First-principles data

HfMo2 (Fd-3m), +0.5% uniaxial strain along [110] by SevenNet-0 (machine-learned potential) => total energy per atom referenced to zero strain 0.158 meV per atom, stress along the uniaxial loading direction (positive for tension) 0.548 GPa
PbCdSSe (P4/mmm) by GGA-PBE => formation energy per atom -0.45 eV atom⁻¹
Hg5PbS3Se3 (Cm) by PET-MAD-S 1.6+D3(BJ) (machine-learned potential) (remark: without LO-TO splitting) => top zone-centre optical mode 285 cm⁻¹
Al2PdAg (Fm-3m), with the lattice vectors of LiPdAl2 by PET-OMAD-S (machine-learned potential) (remark: without LO-TO splitting) => top zone-centre optical mode 291 cm⁻¹